Co₅Ge₃ (Cmmm) by DFT-r2SCAN -> ρ 9.22 g/cm³
Mg3Ag2Zn2Ga4 (P-3m1) by DFT-r2SCAN -> ρ 5.75 g/cm³
Sr3MnTa2O9 (P-3m1) by r²SCAN+U -> ρ 6.86 g/cm³
C2H2F3KO4S (P21/c) by r²SCAN+rVV10 -> ρ 2.11 g/cm³
ScCl (R-3m) by r²SCAN+rVV10 -> ρ 2.91 g/cm³
AgVO₂(SeO₃) (Pbcm) by DFT-r2SCAN -> ρ 4.83 g/cm³
LaCu2Sb2 (Cmcm) by DFT-r2SCAN -> ρ 7.54 g/cm³
In₃Ga₈Sn (P3m1) by DFT-r2SCAN -> ρ 6.72 g/cm³
C₃H₆BrLiN₂ (P2₁/c) by r²SCAN+rVV10 -> ρ 1.72 g/cm³
Ba₂CuZnSb₂F₁₄ (C2/c) by DFT-r2SCAN -> ρ 4.97 g/cm³
Rb₂NbOCl₅ (I4mm) by r²SCAN+rVV10 -> ρ 3.19 g/cm³
Ba₄Ti₂IrO₁₀ (Cmce) by DFT-r2SCAN -> ρ 6.53 g/cm³
RbAg₃Te₂ (C2/m) by r²SCAN+rVV10 (remark: elastically unstable) -> ρ 6.55 g/cm³
BaPd2InSn (P4/nmm) by DFT-r2SCAN -> ρ 7.87 g/cm³
SrCuBiSb (P4/nmm) by r²SCAN+rVV10 -> ρ 7.43 g/cm³
In₂GeF₆ (P3̄m1) by DFT-r2SCAN -> ρ 4.84 g/cm³